First-principles data

compound & space group & case & theory & remark & highest zone-center phonon frequency [cm-1] & observed \\
\hline
Zr$_4$N & Pm-3m & - & PET-OMAD-S (machine-learned potential) & without LO-TO splitting & 487 & - \\
MgRb$_2$I$_4$ & I4/mmm & using the Cs$_2$MgI$_4$ cell parameters & BLYP & without LO-TO splitting & 160 & - \\
Sc$_2$B & P-3m1 & - & optPBE-vdW & without LO-TO splitting & 479 & - \\
Zr5TiSn2 & I4/mmm & - & PET-OMat-S (machine-learned potential) & without LO-TO splitting & 200 & - \\
SnGeO$_4$ & Pmmm & - & DFT-PBEsol & without LO-TO splitting & 831 & - \\
Al$_5$N$_2$P$_2$As & R3m & under uniaxial strain of -3% in the [1-100] direction, other dimensions fixed & DFT-r2SCAN & without LO-TO splitting & 734 & - \\
Al$_4$GaN$_5$ & Immm & -1.5% uniaxial deformation along [010] & DFT-PBEsol & without LO-TO splitting & 764 & - \\
Ra$_2$NaO$_6$Br & Fm-3m & biaxially strained by -1% in the (001) plane & DFT-r2SCAN & without LO-TO splitting & 631 & - \\
InHgPdBa & R3m & - & DFT (LDA) & without LO-TO splitting & 150 & - \\
Rh$_3$CoO$_8$ & R-3m & - & rVV10 & without LO-TO splitting & 523 & - \\
GaMo$_2$C MAX phase & - & -1% uniaxial deformation along [1-100] & DFT-r2SCAN & without LO-TO splitting & 621 & - \\
Ti$_2$SiC & R3m & - & DFT-r2SCAN & without LO-TO splitting & 637 & - \\
Cu$_2$GeS$_2$Se & Imm2 & - & DFT-HSE06 & without LO-TO splitting & 412 & - \\
ScSr$_2$O$_3$H & I4mm & - & DFT-r2SCAN & without LO-TO splitting & 1050 & - \\
BaAuGa3 & I4mm & - & PET-OMat-S (machine-learned potential) & without LO-TO splitting & 153 & - \\
GaAl$_2$Lu$_2$N$_5$ & R-3m & under uniaxial strain of -3.6% in the [1-100] direction, other dimensions fixed & DFT-PBEsol & without LO-TO splitting & 737 & - \\
WRuCo2 & I-4m2 & - & DFT-PBEsol & without LO-TO splitting & 226 & - \\
Pt$_2$TaSSe$_5$ & P3m1 & - & rVV10 & without LO-TO splitting & 301 & - \\
Al$_3$PN$_2$ & P3m1 & - & DFT-PBEsol & without LO-TO splitting & 691 & - \\
CoNiTa$_4$ & I422 & - & EAM (force field) & without LO-TO splitting & 302 & - \\
Sn$_4$CuPd$_2$ & R-3m & - & PET-OMAD-S (machine-learned potential) & without LO-TO splitting & 224 & - \\
ruthenia & P4$_2$/mnm & (110)-plane biaxial strain: +3%, cell clamped out of plane & DFT-PBEsol & without LO-TO splitting & 660 & unstrained RuO2 (rutile, P42/mnm): highest zone-centre phonon = 716 cm⁻¹ (single crystal, B2g, highest of Raman-active modes only, Raman scattering) \\
SnGe3Si6 & Imm2 & +3% biaxial strain in the (100) plane, other dimensions held & DFT-PBEsol & without LO-TO splitting & 440 & - \\
HfBaN$_2$ & P4/nmm & - & DFT-r2SCAN & without LO-TO splitting & 717 & - \\